Q: What does DFT-LDA give for wurtzite AlN with 4.17% Mg on the cation sublattice and 4.17% O on the anion sublattice (fully relaxed, single Al₄₆Mg₂N₄₆O₂ SQS, single domain) (remark: the same calculation in r2SCAN+rVV10 missed its lab check)?
A: The piezoelectric coefficient d33 is 6.5 pm/V, the piezoelectric coefficient d31 is -2.7 pm/V, the piezoelectric coefficient d15 is -3.3 pm/V and the effective piezoelectric coefficient d33,f of a clamped film along c is 4.81 pm/V.

Task: estimate the hybrid DFT (HSE06) result for Pca2₁ ZrO₂ with Sc on 6.25% and V on 6.25% of the cation sites (zero external stress, one Zr₂₈Sc₂V₂O₆₄ SQS supercell, one domain, index 1 for the long axis and 3 for the polar axis, pointing along P relative to fluorite) (remark: not checked against measurements; the polar phase is strongly distorted).
Answer: piezoelectric coefficient d33 -2.0 pm/V, piezoelectric coefficient d31 -6.6 pm/V, piezoelectric coefficient d32 -3.0 pm/V, piezoelectric coefficient d15 -11.8 pm/V, piezoelectric coefficient d24 7.5 pm/V and effective piezoelectric coefficient d33,f of a clamped film along c -4.28 pm/V

Q: What does DFT-LDA give for polar orthorhombic Hf₀.₅Zr₀.₅O₂ (space group 29) with cation-site Bi at 18.8% and compensating O vacancies on 4.69% of the O sublattice (zero external stress, one Hf₁₃Zr₁₃Bi₆O₆₁ SQS supercell, one domain, index 1 for the long axis and 3 for the polar axis, pointing along P relative to fluorite) (remark: not checked against measurements; the polar phase is strongly distorted; uncertain, as one strain is very soft)?
A: The piezoelectric coefficient d33 is 0.5 pm/V, the piezoelectric coefficient d31 is 0.4 pm/V, the piezoelectric coefficient d32 is -4.5 pm/V, the piezoelectric coefficient d15 is -0.9 pm/V and the piezoelectric coefficient d24 is 9.8 pm/V.

Task: estimate the DFT-LDA result for wurtzite-type Al₀.₇₅Sc₀.₂₅N substituted with magnesium on 12.5% of the cation sites and compensating nitrogen vacancies on 4.17% of the nitrogen sites (fully relaxed, single Al₃₀Sc₁₂Mg₆N₄₆ SQS, single domain) (remark: the same calculation in r2SCAN+rVV10 missed its lab check).
Answer: piezoelectric coefficient d33 33.9 pm/V, piezoelectric coefficient d31 -11.7 pm/V, piezoelectric coefficient d15 -2.7 pm/V and effective piezoelectric coefficient d33,f of a clamped film along c 16.97 pm/V

Q: What does DFT (PBEsol) give for wurtzite-type AlN substituted with zinc on 12.5% of the cation sites and compensating nitrogen vacancies on 4.17% of the nitrogen sites (fully relaxed, single Al₄₂Zn₆N₄₆ SQS, single domain) (remark: the same calculation in r2SCAN+rVV10 missed its lab check)?
A: The piezoelectric coefficient d33 is 6.7 pm/V, the piezoelectric coefficient d31 is -2.8 pm/V, the piezoelectric coefficient d15 is -3.7 pm/V and the effective piezoelectric coefficient d33,f of a clamped film along c is 4.91 pm/V.

Q: What does DFT-LDA give for charge-compensated wurtzite Ga₀.₇₅Sc₀.₂₅N with 2.08% of the cation sites and 2.08% of the N sites vacant (fully relaxed, single Ga₃₅Sc₁₂N₄₇ SQS, single domain) (remark: the same calculation in r2SCAN+rVV10 missed its lab check)?
A: The piezoelectric coefficient d33 is 8.6 pm/V, the piezoelectric coefficient d31 is -3.3 pm/V, the piezoelectric coefficient d15 is -3.9 pm/V and the effective piezoelectric coefficient d33,f of a clamped film along c is 5.74 pm/V.

Q: What does hybrid DFT (HSE06) give for wurtzite Al₀.₆₇Sc₀.₃₃N:O with 6.25% anion-site substitution and 2.08% of cation sites vacant for charge compensation (fully relaxed, single Al₃₁Sc₁₆N₄₅O₃ SQS, single domain) (remark: the same calculation in r2SCAN+rVV10 missed its lab check)?
A: The piezoelectric coefficient d33 is 20.1 pm/V, the piezoelectric coefficient d31 is -7.1 pm/V, the piezoelectric coefficient d15 is -2.3 pm/V and the effective piezoelectric coefficient d33,f of a clamped film along c is 11.51 pm/V.

Q: What does r²SCAN+rVV10 give for wurtzite AlN doped with 16.7% Y on the cation sites (fully relaxed, single Al₄₀Y₈N₄₈ SQS, single domain) (remark: this method missed its lab check)?
A: The piezoelectric coefficient d33 is 9.5 pm/V, the piezoelectric coefficient d31 is -4.1 pm/V, the piezoelectric coefficient d15 is -4.2 pm/V and the effective piezoelectric coefficient d33,f of a clamped film along c is 6.15 pm/V.